Simulation summary

compound & space group & method & volume [Å³ per atom] \\
\hline
InCu2Sb & P4/mmm & GGA-PBEsol & 19.1 \\